{"formula": "NaAgTiF6", "sg": "P312", "xc": "r²SCAN+D3(BJ)-ATM", "wavenumber of the lowest-lying optical phonon at the Brillouin zone centre (negative if imaginary) [cm^-1]": -46.79, "mean high-frequency relative permittivity": 2.362, "n_avg (long-wavelength limit, mean over directions)": 1.537, "Δn (ne − no)": -0.095}